Computed values

compound; space group; case; theory; result
KOCN; Ima2, #46; -; HSE06; calculated E_g^dir 6.47 eV
VSbO5; P212121, #19; -; r²SCAN+U; net spin moment 0.00 μB per atom
La2MgRu2; C2/c; (110) surface; r2SCAN; surface energy per unit area 1.03 J m⁻²
Mn4Ni15Pd; P4/mmm, #123; -; r2SCAN; volume 11.3 Å3/atom
Hf5TaC4; C2/m, #12; dilute-limit Cl incorporation; r2SCAN; "C-site substitutional solution enthalpy of Cl -0.65 eV; enthalpy of solution of Cl substituting for C at the solubility limit 2.34 eV; relaxation volume of Cl on the C site 11.1 Å3"
olivine LiScGeO4; -; -; r²SCAN+rVV10; "elastic shear modulus 64 GPa; elastic modulus (E) 159 GPa"
Ta3AsTe3; P63/m, #176; -; PBEsol; volume 23.1 Å3/atom
MoTeSe; P-3m1, #164; -; DD-RSH-CAM with spin-orbit coupling; offset of the lowest direct gap above the band gap calculated with DD-RSH-CAM 0.61 eV
lacunar spinel GaNb4S8; -; -; r2SCAN; ΔH_f -1.20 eV atom⁻¹
LaNi2GeAs; P4/nmm, #129; -; r2SCAN; incompressibility 125 GPa
Sr16V7SiO32; P-1; -; r²SCAN+U; "elastic shear modulus 78 GPa; elastic modulus (E) 197 GPa"
Fe3B2; P4/mbm, #127; -; r2SCAN; lowest energy change on exchanging the positions of two dissimilar atoms 3.53 eV